Computed values

compound	symmetry	system	method	remark	result
m-ZrO2	-	Hf_Zr-Cl_O associate, charge 0, spin 1/2, on the O site with 3 Zr at a mean 2.09 Å, about C1 symmetry, nucleus: Zr with 6 O at 2.10 to 2.27 Å and 1 Cl at 2.44 Å, with the most spin	DD-PBE0 on HSE06 geometries	-	N↑ − N↓ in the atom's Voronoi cell 0.378 electrons
clean (10-10) surface of GaN	-	C atom (bonded to H, N and 2 C; one of 2 alike) of intact adsorbed SiH3(NiPr2), surface coverage 1.01 nm⁻²	r2SCAN ΔSCF on r2SCAN+rVV10 geometries	its lab check passed, but had no case like this; at best metastable, as a reacted form is lower	EB(C 1s) (adsorbate-free surface E_vac = 0, calibrated to one experimental line) 291.34 eV
H at the Σ5 symmetric tilt GB in bcc W with boundary plane (310) and tilt axis [001]	-	interstitial site, solute coverage 3.15 atoms/nm²	PBEsol+SOC + Landauer transport	the same calculation in r2SCAN missed its lab check on pure metals' clean boundaries; may not be converged	RA_doped − RA_clean -0.030 fΩ m²; area-normalized resistance 1.21 fΩ m²; ⟨R⟩, average electron reflection probability 49.4 %; G/A (Landauer) 0.4084 ×10¹⁵ S/m²
substitutional Au at the Σ5(310)[001] symmetric tilt grain boundary in fcc Cu	-	gold at an areal density of one atom per 0.20 nm² of interface, tensile loading normal to the interface at 0 K, no transverse strain allowed, 40-site bicrystal with a minimum width of 3.6 Å and interfaces 12 Å apart	r2SCAN meta-GGA	not checked against measurements; usually a few % past an instability	theoretical tensile strength (peak normal stress) 17.0 GPa
gas-phase reaction Sn(CH3)3I + HI → Sn(CH3)2I2 + CH4	-	-	ωB97X-D3(BJ)	-	ΔS_rxn at 298 K and 1 bar -10.6 J/(mol K); ΣZPE(products) − ΣZPE(reactants) 10.7 kJ mol⁻¹
TMS-functionalized SiO2(101) (α-cristobalite, 2.4 OTMS and 2.4 OH per nm²)	-	band of the antisymmetric C-H stretch of CH3 bonded to Si (4 modes per cell) at the reacting site before the step O-H* + SiMe3(NMe2) → O-SiMe3* + HNMe2, cell area 1.6 nm²	rev-vdW-DF2	such values missed their lab check in r2SCAN+rVV10; one of several forms of this termination	intensity-weighted mean harmonic frequency 3016 cm⁻¹
O/CoSi2(111) (Si-Co-Si trilayer termination) at 8.2 O nm⁻², from the clean surface	-	removal of one surface atom as SiO(g), 1.10 nm² surface cell	r2SCAN+rVV10	not checked against measurements; a rebuilt layer, which a real surface needn't reach; an upper bound	lowest-energy removal cost among the sites examined, any ligands taken off the surface 3.88 eV
water-induced Ge–O bond scission in the SiGe-oxide model cluster Ge(OH)3-OSiH3 in aqueous media	-	extra explicit H2O: 6, medium: pure water, mechanism: associative	LC-ωPBE-D3(BJ)/SMD//B3LYP-D4	this method missed its lab check	free energy of activation ΔG_act (25 °C, max. rise from reactants or any prior minimum) 47.1 kJ mol⁻¹; log10 k (Eyring, per bond, k in s⁻¹, 25 °C, pure water) 4.5
RhCl3 + SiF2 → Rh(SiClF2)Cl2 (insertion, gas phase)	-	-	ωB97X-D3(BJ)	-	Hirshfeld partial charge on Rh in the reaction product 0.38 e; Hirshfeld partial charge on Si in the reaction product 0.38 e
Hf1 N1	Fm-3m, #225	self-supporting film (orientation (100), thickness 2.25 nm), 10 atomic layers thick, [001] transport direction, T = 300 K	PBEsol on rescaled r2SCAN geometries	not checked against measurements	width-normalised ballistic conductance for a chemical potential shift of -0.2 eV 27.0 G₀/nm; width-normalised ballistic conductance for a chemical potential shift of -0.1 eV 27.1 G₀/nm; width-normalised ballistic conductance for a chemical potential shift of +0.1 eV 28.7 G₀/nm; width-normalised ballistic conductance for a chemical potential shift of +0.2 eV 28.1 G₀/nm
unsupported 6-cation-layer Hf0.5Zr0.5O2 (001) slab cleaved from the tetragonal P42/nmc phase	-	indexing cell: 3.6 × 3.6 × 5.2 Å, cation order: alternating Hf/Zr planes, HF coverage: 1 per 26 Å² cell on each face	PBEsol on r2SCAN+rVV10 geometries	not checked against measurements; the film left that phase as it relaxed, and what it became depends on the search	slab energy in excess of the bulk crystal and free HF at 0 K, divided by the total area of both surfaces -0.172 J/m²; formation energy relative to monoclinic P21/c bulk and gas-phase HF at 0 K 60.7 meV per cation
pre-reaction complex of the gas-phase ligand exchange Sn(CH3)2Cl2 + Al(CH3)3 → Sn(CH3)3Cl + Al(CH3)2Cl	-	singlet state	PBE0-D3(BJ)//ωB97X-D3(BJ)	not checked against measurements	H(298 K) − ΣH(free reactants, 298 K) -44.8 kJ mol⁻¹